NH4MnAs3S6 (space group No. 146) was studied in r²SCAN and PBEsol+U (remark: signs depend on the cell's orientation), where its piezoelectric constant e11 equals -0.06 C m⁻², its piezoelectric constant e14 equals -0.05 C m⁻², its piezoelectric constant e15 equals -0.26 C m⁻², its piezoelectric constant e22 equals -0.01 C m⁻², its piezoelectric constant e31 equals -0.08 C m⁻² and its piezoelectric constant e33 equals -0.37 C m⁻². Within DFT (r2SCAN), ZnBaB2O5 (space group No. 5) (remark: signs depend on the cell's orientation) is found to have a piezoelectric constant e14 of -0.08 C m⁻², a piezoelectric constant e16 of 0.02 C m⁻², a piezoelectric constant e21 of -0.07 C m⁻², a piezoelectric constant e22 of -0.34 C m⁻², a piezoelectric constant e23 of -0.01 C m⁻² and a piezoelectric constant e25 of -0.12 C m⁻². Within DFT (r2SCAN), AlInCu2Se3S (space group No. 1) (remark: signs depend on the cell's orientation) is found to have a piezoelectric constant e11 of 0.05 C m⁻², a piezoelectric constant e12 of 0.06 C m⁻², a piezoelectric constant e13 of 0.04 C m⁻², a piezoelectric constant e14 of 0.11 C m⁻², a piezoelectric constant e15 of -0.01 C m⁻² and a piezoelectric constant e16 of 0.02 C m⁻². Al2Ag2Se3S (space group No. 5) was studied in DFT (r2SCAN) (remark: signs depend on the cell's orientation), where its piezoelectric constant e14 equals -0.02 C m⁻², its piezoelectric constant e16 equals -0.17 C m⁻², its piezoelectric constant e21 equals -0.20 C m⁻², its piezoelectric constant e22 equals 0.03 C m⁻², its piezoelectric constant e23 equals 0.38 C m⁻² and its piezoelectric constant e25 equals 0.16 C m⁻². Within DFT (r2SCAN), Ga2Cu2SeS3 (space group No. 5) (remark: signs depend on the cell's orientation) is found to have a piezoelectric constant e14 of 0.02 C m⁻², a piezoelectric constant e16 of -0.03 C m⁻², a piezoelectric constant e21 of 0.00 C m⁻², a piezoelectric constant e22 of 0.04 C m⁻², a piezoelectric constant e23 of 0.11 C m⁻² and a piezoelectric constant e25 of 0.02 C m⁻². MgAu2S4O16 (space group No. 43) was studied in DFT (r2SCAN) (remark: signs depend on the cell's orientation), where its piezoelectric constant e15 equals 0.06 C m⁻², its piezoelectric constant e24 equals -0.04 C m⁻², its piezoelectric constant e31 equals -0.07 C m⁻², its piezoelectric constant e32 equals -0.04 C m⁻² and its piezoelectric constant e33 equals 0.13 C m⁻². Li6Rb5B11O22 (space group No. 5) was studied in DFT (r2SCAN) (remark: signs depend on the cell's orientation), where its piezoelectric constant e34 equals -0.18 C m⁻² and its piezoelectric constant e36 equals 0.09 C m⁻². Within DFT (r2SCAN), half-Heusler SnAuSc (remark: signs depend on the cell's orientation) is found to have a piezoelectric constant e14 of 0.23 C m⁻². AlInZn3Se6 (space group No. 146) was studied in r²SCAN+rVV10 and r²SCAN (remark: signs depend on the cell's orientation), where its piezoelectric constant e11 equals 0.08 C m⁻², its piezoelectric constant e14 equals 0.03 C m⁻², its piezoelectric constant e15 equals -0.11 C m⁻², its piezoelectric constant e22 equals -0.02 C m⁻², its piezoelectric constant e31 equals -0.10 C m⁻² and its piezoelectric constant e33 equals 0.10 C m⁻². Al2Ag2Te3S (space group No. 5) was studied in r²SCAN+rVV10 and r²SCAN (remark: signs depend on the cell's orientation), where its piezoelectric constant e34 equals 0.13 C m⁻² and its piezoelectric constant e36 equals 0.10 C m⁻². Within DFT (r2SCAN), Al5AgS8 (space group No. 216) (remark: signs depend on the cell's orientation) is found to have a piezoelectric constant e14 of -0.20 C m⁻². Within r²SCAN and HSE06, VBaS3 (space group No. 9) (remark: signs depend on the cell's orientation) is found to have a piezoelectric constant e31 of 0.20 C m⁻², a piezoelectric constant e32 of 0.10 C m⁻², a piezoelectric constant e33 of -0.29 C m⁻² and a piezoelectric constant e35 of 0.06 C m⁻². Within r²SCAN+U and HSE06, WInMg2O6 (space group No. 1) (remark: signs depend on the cell's orientation) is found to have a piezoelectric constant e21 of -0.47 C m⁻², a piezoelectric constant e22 of 0.17 C m⁻², a piezoelectric constant e23 of -0.09 C m⁻², a piezoelectric constant e24 of 0.30 C m⁻², a piezoelectric constant e25 of -0.16 C m⁻² and a piezoelectric constant e26 of 0.34 C m⁻². Li2MnSnS4 (space group Pc) was studied in r²SCAN and HSE06 (remark: signs depend on the cell's orientation), where its piezoelectric constant e11 equals -0.32 C m⁻², its piezoelectric constant e12 equals 0.17 C m⁻², its piezoelectric constant e13 equals 0.17 C m⁻², its piezoelectric constant e15 equals -0.01 C m⁻², its piezoelectric constant e24 equals 0.01 C m⁻² and its piezoelectric constant e26 equals 0.13 C m⁻². Within r²SCAN and HSE06, Zr6Li6HCl18 (space group No. 1) (remark: signs depend on the cell's orientation) is found to have a piezoelectric constant e31 of 0.01 C m⁻², a piezoelectric constant e32 of -0.01 C m⁻², a piezoelectric constant e33 of -0.02 C m⁻², a piezoelectric constant e34 of 0.03 C m⁻², a piezoelectric constant e35 of -0.04 C m⁻² and a piezoelectric constant e36 of -0.07 C m⁻². Within DFT (r2SCAN), RbSrCO3F (space group No. 187) (remark: signs depend on the cell's orientation) is found to have a piezoelectric constant e22 of -0.06 C m⁻². Within DFT (r2SCAN), Ca4DyO(BO3)3 (space group Cm) (remark: signs depend on the cell's orientation) is found to have a piezoelectric constant e31 of 0.37 C m⁻², a piezoelectric constant e32 of 0.54 C m⁻², a piezoelectric constant e33 of -0.17 C m⁻² and a piezoelectric constant e35 of -0.10 C m⁻². BaSb2B2O7 (space group R32) was studied in DFT (r2SCAN) (remark: signs depend on the cell's orientation), where its piezoelectric constant e11 equals 0.07 C m⁻² and its piezoelectric constant e14 equals -0.25 C m⁻². Within DFT (r2SCAN), Ge2ON2 (space group No. 44) (remark: signs depend on the cell's orientation) is found to have a piezoelectric constant e15 of 0.18 C m⁻², a piezoelectric constant e24 of 0.42 C m⁻², a piezoelectric constant e31 of -0.13 C m⁻², a piezoelectric constant e32 of 0.20 C m⁻² and a piezoelectric constant e33 of -0.06 C m⁻². Within DFT (r2SCAN), CaP2N4 (space group Cc) (remark: signs depend on the cell's orientation) is found to have a piezoelectric constant e11 of 1.21 C m⁻², a piezoelectric constant e12 of -0.17 C m⁻², a piezoelectric constant e13 of -0.26 C m⁻², a piezoelectric constant e15 of -0.29 C m⁻², a piezoelectric constant e24 of -0.64 C m⁻² and a piezoelectric constant e26 of -0.11 C m⁻². Within r²SCAN+U and HSE06, BiNiTaO6 (space group P42nm) (remark: signs depend on the cell's orientation) is found to have a piezoelectric constant e15 of -0.76 C m⁻², a piezoelectric constant e31 of -0.64 C m⁻² and a piezoelectric constant e33 of -0.02 C m⁻². SrB2Se6 (space group No. 36) was studied in r²SCAN+rVV10 and r²SCAN (remark: signs depend on the cell's orientation), where its piezoelectric constant e15 equals 0.06 C m⁻², its piezoelectric constant e24 equals -0.01 C m⁻², its piezoelectric constant e31 equals -0.13 C m⁻², its piezoelectric constant e32 equals -0.17 C m⁻² and its piezoelectric constant e33 equals 0.21 C m⁻². Y5La11O24 (space group No. 5) was studied in DFT (r2SCAN) (remark: signs depend on the cell's orientation), where its piezoelectric constant e14 equals 0.02 C m⁻², its piezoelectric constant e16 equals 0.01 C m⁻², its piezoelectric constant e21 equals 0.05 C m⁻², its piezoelectric constant e22 equals 0.08 C m⁻², its piezoelectric constant e23 equals 0.08 C m⁻² and its piezoelectric constant e25 equals 0.01 C m⁻². ZnMgS2 (space group No. 115) was studied in DFT (r2SCAN) (remark: signs depend on the cell's orientation), where its piezoelectric constant e15 equals -0.25 C m⁻² and its piezoelectric constant e31 equals -0.20 C m⁻². Within r²SCAN and HSE06, La3FeAlS7 (space group P63) (remark: signs depend on the cell's orientation) is found to have a piezoelectric constant e14 of -0.11 C m⁻², a piezoelectric constant e15 of 0.09 C m⁻², a piezoelectric constant e31 of 0.17 C m⁻² and a piezoelectric constant e33 of -1.70 C m⁻². Cr4AlNiS8 (space group No. 216) was studied in r²SCAN and HSE06 (remark: signs depend on the cell's orientation), where its piezoelectric constant e14 equals 0.06 C m⁻². Within DFT (r2SCAN), In2Zn5Ba3O11 (space group No. 216) (remark: signs depend on the cell's orientation) is found to have a piezoelectric constant e14 of 0.40 C m⁻². Within r²SCAN+rVV10 and r²SCAN, InLa3S6 (space group No. 36) (remark: signs depend on the cell's orientation) is found to have a piezoelectric constant e15 of 0.09 C m⁻², a piezoelectric constant e24 of 0.05 C m⁻², a piezoelectric constant e31 of 0.00 C m⁻², a piezoelectric constant e32 of -0.07 C m⁻² and a piezoelectric constant e33 of 0.05 C m⁻². Sb2TeSe2 (space group R3m) was studied in r²SCAN+rVV10 and r²SCAN (remark: signs depend on the cell's orientation), where its piezoelectric constant e15 equals -0.31 C m⁻², its piezoelectric constant e22 equals 1.28 C m⁻², its piezoelectric constant e31 equals -0.14 C m⁻² and its piezoelectric constant e33 equals -0.56 C m⁻². Within r²SCAN+rVV10 and r²SCAN, AlSb (space group F-43m) (remark: signs depend on the cell's orientation) is found to have a piezoelectric constant e14 of -0.09 C m⁻². In experiments on it, the piezoelectric coefficient e14 is 0.068 C/m² (zincblende, 300 K). Within r²SCAN+rVV10 and r²SCAN, TeSe2 (space group No. 1) (remark: signs depend on the cell's orientation) is found to have a piezoelectric constant e11 of 0.99 C m⁻², a piezoelectric constant e12 of 0.30 C m⁻², a piezoelectric constant e13 of -0.72 C m⁻², a piezoelectric constant e14 of -0.13 C m⁻², a piezoelectric constant e15 of -0.07 C m⁻² and a piezoelectric constant e16 of 0.04 C m⁻². Within r²SCAN+U and HSE06, Ti2MnCaO6 (space group No. 105) (remark: signs depend on the cell's orientation) is found to have a piezoelectric constant e15 of 0.47 C m⁻², a piezoelectric constant e31 of 0.15 C m⁻² and a piezoelectric constant e33 of 4.73 C m⁻².